First-principles data

WGeSi (C2/m), -1.2% biaxial strain in the (010) plane
functional: r2SCAN
DOS near E_F (about ±0.4 eV): 0.143 states/eV per atom
elastic strain energy: 6.486 meV/atom
half-trace of the in-plane stress tensor (compression negative): -6.046 GPa